Simulation summary

Crystal	Symmetry	System	Functional	Total energy per atom referenced to zero strain [meV per atom]	Uniaxial stress (+ tensile, − compressive) [GPa]
Ba2ZrTiO6	Fm-3m	-1.5% uniaxial strain along [110], other dimensions held	rigid-ion Morse (force field)	2.972	-4.692